monoclinic In$_{7}$N$_{3}$P$_{3}$As [Cm]; PET-MAD-S 1.6 (machine-learned potential); bulk modulus: 86 GPa
Sr₄In₃AuN₄ [I4mm, no. 107]; SevenNet-0 (machine-learned potential); bulk modulus: 58 GPa